| crystal | space group | case | method | remark | isotropic hyperfine constant a(²⁹Si) [MHz] | axial spin-dipolar term b of the ²⁹Si A-tensor (A∥ = a_iso + 2b) [MHz] |
|---|---|---|---|---|---|---|
| diamond cubic Si | Fd-3m | Fe on Si's site, charge 0, spin 2, about Cs symmetry, nucleus: Si with 4 Si at 2.34 to 2.36 Å, 3.87 Å from the atom with the most spin, mean of 2 alike | HSE06 | the isotropic part lacks core polarization | -3.89 | -0.81 |